Q: What does PBEsol on r2SCAN+rVV10 geometries give for rutile-structured TiO2 with Ti-site Hf substitution (1 in 8 f.u.) ((110) film, +2% biaxial strain, space group C2/m, ideal rutile axes with a ≤ b) (remark: this method missed its lab check; for one orientation of the dopants; its symmetry isn't settled)?
A: The optical dielectric constant along the a axis is 6.49, the electronic dielectric constant ε_∞ along b is 6.49 and the ε_∞ along c is 7.82.